{"formula": "Si(110) with adsorbed H covering the rest of the surface", "case": "band of the bend of GeH bonded to Ge and two Si (2 modes per cell) at the reacting site before the step GeH3* → GeH* + H2(g) (at two bonded surface atoms (Ge-GeH3 and Ge-H)), lateral cell size 1.3 nm²", "xc": "rev-vdW-DF2", "remark": "not checked against measurements", "infrared intensity (per cell, field normal to the surface) [km/mol]": 1.5}
{"formula": "OH-terminated α-cristobalite SiO2(101) with 4.9 single Si-OH groups per nm²", "case": "band of the Si-O stretch of OH bonded to Hf and Si (mixed with the motion of the slab's own bonds; one mode per cell) at the reacting site after the step Hf-O-H* + SiCl4 → Hf-O-SiCl3* + HCl (earlier: HfCl4 binds at O-H and loses Cl as HCl, then H2O replaces the grafted group's Cl with OH, releasing HCl (three times)), lateral cell size 1.6 nm²", "xc": "DFT-PBEsol", "remark": "not checked against measurements; a dipole slope is far from the other methods'; the product may have lower forms; rough, from few k-points", "infrared intensity (per cell, summed over both in-plane directions) [km/mol]": 250}